interstitial O at the asymmetric 40.5° grain boundary (5 -14 3)/(-5 -13 6) (Σ23) in bcc Mo, site ranked 3 of 86 from the most stable by a learned potential, 0.66 solute atoms per nm²
functional: DFT (PBEsol)
remark: not checked against measurements
segregation energy relative to the most stable bulk Mo site (negative = bound): -2.45 eV